{"formula": "Nb(110) bearing 3.3 terrace F per nm²", "case": "etch step *NbF + *F → NbF2(g) (the Nb is an adatom, and takes F from the terrace), simulation cell with a 1.23 nm² cross-section parallel to the surface", "xc": "rev-vdW-DF2//r2SCAN+rVV10", "remark": "not checked against measurements", "reaction energy excluding product desorption [eV]": -0.43}